Simulation summary

Compound	Space group	System	Theory	Remark	Result
cubic TaN(100), initially unterminated, after 5.2 N/nm² were exchanged for 3 Cl each	-	reaction N(surface) + 3/2 Cl2(g) → 3 Cl(surface) + 1/2 N2(g), 0.77 nm² surface cell	r2SCAN+rVV10	not checked against measurements; a rebuilt layer, which a real surface needn't reach; r2SCAN+rVV10's magnetism here may be an artefact; the slab may be too thin; the starting surface has a lower form	ΔEr averaged over coverage from 0 to this value -5.23 eV
SiO2(101) (α-cristobalite, 4.9 single silanols/nm²)	-	band of the antisymmetric B-O stretch of OH bonded to B (one mode per cell) at the reacting site before the step B-O-H* + HfCl4 → B-O-HfCl3* + HCl (earlier: BCl3 binds at O-H and loses Cl as HCl, then H2O replaces the grafted group's Cl with OH, releasing HCl (twice)), cell area 1.6 nm²	DFT-PBEsol	not checked against measurements; rough, from few k-points	infrared intensity per cell, sum of the two in-plane polarizations 500 km/mol
surface reaction N2O* → NO* + N* over Ru(0001) in the presence of 2.5 adsorbed acac groups per nm²	-	1.59 nm² cell, acac: acetylacetonate	harmonic transition-state theory on r2SCAN+rVV10//rev-vdW-DF2	the same calculation in rev-vdW-DF2 missed its lab check on clean surfaces' barriers	decadic logarithm of the forward rate coefficient in s⁻¹ at 200 °C 9.1; decadic logarithm of the forward rate coefficient in s⁻¹ at 300 °C 9.7; decadic logarithm of the forward rate coefficient in s⁻¹ at 400 °C 10.2; log10 of the reverse rate coefficient in s⁻¹ per surface site at 300 °C, for unit coverages of the reacting species -4.7; log10 of the probability of reaction per impinging gas molecule at 300 °C, provided the layer does not block it 0.0
the reaction SiHCl3* → SiHCl2* + Cl* on Si-terminated Mo3Si(110) precovered with 3.0 CO per nm²	-	1.35 nm² cell	r2SCAN+rVV10//rev-vdW-DF2	the same calculation in rev-vdW-DF2 missed its lab check on clean surfaces' barriers; DFT didn't follow the whole path	forward activation barrier from the adsorbed reactant 0.12 eV; Ea of the reverse step, with the products adsorbed apart as the reference 1.00 eV
wurtzite GaN	-	pair made of an iron-for-gallium substitution and a silicon-for-gallium substitution (FeGa–SiGa), charge 0, C1 symmetry, local vibrational mode: the 2nd highest of 8, mainly a stretch of N-Si	DFT-r2SCAN	may lie within the host's longitudinal optical band	Δω_harm (²⁸Si→³⁰Si at defect Si) -6.0 cm^-1; harmonic wavenumber shift Δν for ¹⁵N-for-¹⁴N substitution at one nitrogen atom 1.79 Å from the defect's silicon -14.8 cm^-1
bare Ir(111) surface	-	band of the C-H stretch of CH bonded to two C and Ir (the lower in wavenumber of 2 such; one mode per cell) at the reacting site before the step C5H5* + H* → CpH (earlier: CpH dissociates at a bond to H), cell area 1.0 nm²	r2SCAN+rVV10	not checked against measurements	IIR per cell (E ⊥ surface) 0.7 km/mol
4-layer GaS with AbbA CaaC AccA CaaC stacking	-	stacking sequence read from the bottom up, capital letters denote anions	rev-vdW-DF2	not checked against measurements	E_VBM − E_vac (top side) -5.930 eV; conduction band minimum relative to the top vacuum level -4.167 eV
β-Si3N4(0001) with 6.0 OH and 6.0 NH per nm²	-	etch step (*N)SiF3 + HF(g) + HF(g) → *NH + HF(g) + SiF4(g) (HF breaking the last Si-N back bond, with a second HF as the proton's relay; once the site has reacted with 2 HF), 1.50 nm² cell	HSE06-D3(BJ)//r2SCAN+rVV10 with a CCSD(T) cluster correction	not checked against measurements; the adsorbed state has already changed a bond; the surface is metastable, as it has a lower form	energy of co-adsorption of both molecules prior to reaction (exothermic negative) -0.98 eV
Zn2SnO4 (P4122):W_Zn 6.25%, 1.5×10²¹ cm⁻³	-	neutral dopant in a periodic supercell, site coordinated by 6 O, undoped r2SCAN lattice parameters, site symmetry 2, without SOC	LAK on r2SCAN geometries	not checked against measurements	magnetic moment per impurity atom 3.03 μB; local spin moment m_W 2.32 μB; spin magnetic moment on the atoms coordinating W 0.14 μB
amorphous In-Ga-Zn-O (In:Ga:Zn = 2:3:1)	-	O atom (bonded to 1 In and 2 Ga; 3.29 Å from the defect) at interstitial H (charge +1; as a hydroxyl; nearest metals Ga at 2.3 Å, Ga at 2.6 Å, In at 2.6 Å, In at 3.0 Å and Ga at 3.0 Å)	DFT-r2SCAN	not checked against measurements; a learned potential made the glass; without the cell's charged background, about 0.2 eV higher per unit of positive charge; with the core hole its sign may differ	O 1s BE shift (initial state only) vs. mean O BE of the defect-free film 0.58 eV; ΔEB(O 1s, initial state) with respect to the same site in the defect-free cell 0.04 eV
amorphous In-Ga-Zn-O (In:Ga:Zn = 1:4:1)	-	O atom (bonded to 1 In, 1 Ga and 1 Zn at 1.89 to 2.07 Å), melt-quench model no. 3, without defects	r2SCAN with semicore states	such values missed their lab check; a learned potential made the glass	¹⁷O quadrupole coupling constant (C_Q) 4.93 MHz
MoSi2	I4/mmm	Os dissolved, chemical-potential range limited by precipitation of the pure elements or by vacancies forming spontaneously, without other compounds as competing phases	RPBE on r2SCAN geometries	not checked against measurements; may not be converged with the cell's size; this route is in doubt	equilibrium Ea for interstitial diffusion from the ground-state site, Mo-rich 7.23 eV; equilibrium Ea for interstitial diffusion from the ground-state site, Si-rich 8.61 eV
MgO	Fm-3m	cleavage on the (211) plane, cut between atomic planes 0.86 Å apart, with Mg and O outermost on both sides	DFT-r2SCAN	not checked against measurements; the clean faces are a reconstruction, which may need heat to form	relaxed W_sep (1×1 cell, total for the two surfaces) 6.28 J/m2
free-standing HfO2 slab (parent phase: polar orthorhombic Pca21, orientation: (010), cation layers: 6)	-	polar axis c, 2×1 cell, bare, doped with 2 N for O and 1 O vacancy per 53 Å² cell, dopants in the outermost cation layer at the face with the higher vacuum level before doping	r2SCAN on r2SCAN+rVV10 geometries	not checked against measurements	solution energy with NH3 consumed and H2O released 2.678 eV per N; doping-induced change in the vacuum-level step (face with the higher undoped vacuum level minus face with the lower) -0.33 eV
clean InN(0001)-2×2 with In adatoms	-	reaction C3H8(g) → CH(CH3)2* + H* (dissociative adsorption; CH(CH3)2 goes to the In adatom and H to the In rest atom) at an adatom and the nearest rest atom (bare In and bare In), 1.30 nm² cell	r2SCAN+rVV10	-	bond distance of the new C-In bond in the product state 2.20 angstrom; bond distance of the new H-In bond in the product state 1.86 angstrom
NH3(ad) → NH2(ad) + H(ad) on EtCp/Rh(211) (EtCp precoverage 1.7 × 10¹⁴ cm⁻²)	-	surface cell area 1.78 nm²	rev-vdW-DF2	this method missed its lab check on clean surfaces' barriers; the clean surface's cell may differ in width	change in transition-state energy from the clean surface, with both energies relative to the gas 0.30 eV
4H-SiC	P63mc	tantalum-for-silicon substitution (TaSi), 4H polytype, charge 0, spin 1/2, on the quasi-cubic site of Si, about C1 symmetry, nucleus: Si with 4 C at 1.86 to 1.91 Å, 3.04 Å from the atom with the most spin	r2SCAN on HSE06 geometries	not fully relaxed; the isotropic part lacks core polarization	isotropic hyperfine interaction with the ²⁹Si nucleus -76.8 MHz; anisotropic part b of the silicon-29 hyperfine interaction (where A∥ = a + 2b) -1.88 MHz
W54Si36C10 as a non-crystalline solid	-	structure obtained by quenching the liquid	r2SCAN on PBEsol geometries	a learned potential made the glass	D(EF) 0.43 states/(eV atom)
a shorted capacitor of wurtzite Al0.67Sc0.33N (0001) between Pt(111) electrodes	-	8 cation planes thick, ordered alloy with zigzag chains of the rarer cation, fcc Pt strained to fit the film, abrupt single-domain model, with Sc in place of all the outermost cations at its top interface, at the top electrode	PBEsol with a finer k-mesh on r2SCAN+rVV10 geometries	the same calculation in r2SCAN+rVV10 missed its lab check; a band edge may be pinned at the Fermi level; includes any change in the interface's bonding	ΔΦB for electrons (P away from electrode − P toward electrode) -0.69 eV
Ti(CH3)Cp2 adsorbed on Si/Ti-terminated Ti5Si3(0001)	-	-	rev-vdW-DF2	this method missed its lab check; the program warned about an electronic state; an adsorbate's ring lies on the surface, and has nearly left its metal; some starts fell apart, so it may be short-lived	formation energy (reference species: Ti(s), CH4(g), H2(g)) 7.25 eV
W diffusion along the Σ11 (332)[1-10] symmetric tilt grain boundary in bcc Mo	-	-	DFT-r2SCAN	this method missed its lab check	energy penalty for substitutional occupancy by W relative to its most stable state there 0.00 eV; energy of the W_Mo–v_Mo pair above the most favourable W configuration there 1.79 eV; excess energy of interstitial or interstitialcy W over the most favorable W state there 2.33 eV
the gas-phase ligand exchange Ti(CH3)Cl3 + AlI3 → Ti(CH3)Cl2I + AlClI2	-	-	collision-limit rate theory on r2SCAN-D4//ωB97X-D3(BJ)	not checked against measurements; no saddle was found, and the real rate may be far lower	log10 rate constant (upper bound, cm3 molecule-1 s-1, 100 °C, high-P limit) -9.8; log10 rate constant (upper bound, cm3 molecule-1 s-1, 200 °C, high-P limit) -9.7; log10 rate constant (upper bound, cm3 molecule-1 s-1, 300 °C, high-P limit) -9.7; log10 rate constant (upper bound, cm3 molecule-1 s-1, 400 °C, high-P limit) -9.6
addition channel of the gas-phase OsO4 + GeH4 reaction leading to OsO2(GeH3O)(OH)	-	-	r2SCAN-D4//ωB97X-D3(BJ)	not checked against measurements	H(TS) − H(separated reactants) at 298 K on the singlet (S = 0) surface 51.0 kJ mol⁻¹
short-circuited W(110)/ZrO2(001)/W(110) capacitor with a polar Pca2_1 film	-	8 cation planes thick, bcc W strained to fit the film, abrupt single-domain model, polarization counted from cubic fluorite, with 1/2 O added for each outermost cation at its top interface, polarized away from the top interface, planes counted from the interface that the polarization points away from	r2SCAN+rVV10	not checked against measurements	cation–anion polar displacement along the film normal in cation plane 1 0.30 angstrom; cation–anion polar displacement along the film normal in cation plane 2 0.29 angstrom; cation–anion polar displacement along the film normal in cation plane 3 0.31 angstrom; cation–anion polar displacement along the film normal in cation plane 4 0.31 angstrom; cation–anion polar displacement along the film normal in cation plane 5 0.31 angstrom; cation–anion polar displacement along the film normal in cation plane 6 0.32 angstrom
amorphous In-Ga-Zn oxide (In:Ga:Zn = 1:1:2)	-	O atom (bonded to 2 In and 2 Zn; 3.03 Å from the defect) at an O vacancy (charge +2; the missing O was bonded to 2 In and 2 Zn; nearest metals Zn at 1.8 Å, In at 2.3 Å, In at 2.3 Å, Zn at 2.8 Å and Ga at 3.3 Å)	LAK on r2SCAN geometries	such values missed their lab check; a learned potential made the glass	¹⁷O quadrupole coupling constant (C_Q) -2.63 MHz
Si(100)-(2×1), with one Cl on each dimer atom	-	etch step (*Si)2(*SiCl)SiCl + Cl(g) → (*Si)(*SiCl)SiCl2 + *Si• (Cl• breaking the Si-Si back bond; biaxially strained by +2%), 1.23 nm² cell	transition-state theory on RPBE//r2SCAN+rVV10	r2SCAN+rVV10 missed its lab check on barriers; a barrierless path may exist; semilocal DFT tends to lower or remove radicals' barriers; the saddle may be that of another motion	common logarithm of the elementary-step rate constant in s⁻¹ at 25 °C, referenced to the adsorbed state 8.8
interstitial H near the interface of nitrided SiO2 on Si0.75Ge0.25(110) strained to Si	-	within amorphous SiO2, 0.5 Å off interface 1, attached to 1 N in charge state q = +1, to 1 Si in charge state q = -1	TASK	one site in one model; the same calculation in HSE06 missed its lab check	+1/-1 CTL relative to the Si0.75Ge0.25 VBM 0.71 eV
gas-phase dissociation PMe2(SiMe3) → PMe2 + SiMe3	-	-	B2GP-PLYP-D3(BJ)//ωB97X-D3(BJ)	not checked against measurements	bond strength (BDE, 0 K) 3.03 eV
gaseous HfBr4	-	name: hafnium tetrabromide	G0W0@ωB97X-D3(BJ)//ωB97X-D3(BJ)	not checked against measurements	IE of occupied level 1, numbered from the top with degenerate levels merged 11.0 eV; IE of occupied level 2, numbered from the top with degenerate levels merged 11.8 eV; IE of occupied level 3, numbered from the top with degenerate levels merged 12.1 eV; IE of occupied level 4, numbered from the top with degenerate levels merged 12.5 eV; IE of occupied level 5, numbered from the top with degenerate levels merged 13.5 eV; IE of occupied level 6, numbered from the top with degenerate levels merged 23.9 eV
the reaction Si3H8* → SiH3SiH2* + SiH3* on Si-terminated CoSi2(111) precovered with 3.4 (EtCp) per nm²	-	1.49 nm² cell	r2SCAN+rVV10//rev-vdW-DF2	the same calculation in rev-vdW-DF2 missed its lab check on clean surfaces' barriers; the layer has a lower arrangement that the search missed; only an estimate, as no saddle converged	forward activation barrier from the adsorbed reactant 3.13 eV; apparent activation energy relative to the gas-phase reactant 2.70 eV
the gas-phase protolysis HfFI3 + HF → HfF2I2 + HI	-	-	CCSD(T)//ωB97X-D3(BJ)	the same calculation in ωB97M-V missed its lab check on transition metals' reaction enthalpies	ΔHr(T = 298 K) -31.7 kJ mol⁻¹
dissociation of adsorbed Si2Cl6 into 2 SiCl3* on the Si-terminated (111) surface of C54-TiSi2 precovered with 3.7 N(CH3)2 nm⁻²	-	surface cell area 1.36 nm²	rev-vdW-DF2	this method missed its lab check on clean surfaces' barriers; only an estimate, as no saddle converged	forward activation barrier from the adsorbed reactant 1.93 eV; apparent activation energy relative to the gas-phase reactant 1.45 eV